C49 HfSi2 in Cmcm, (001) surface, 5.5 Å film / GGA-PBE / work function φ 4.33 eV [observed: HfSi2 (Cmcm): work function = 4.51 eV (298 K)]
Janus PtSSe in P3m1, sheet, layer count 3 / PBE+D3(BJ) (remark: doubtful) / work function φ 4.33 eV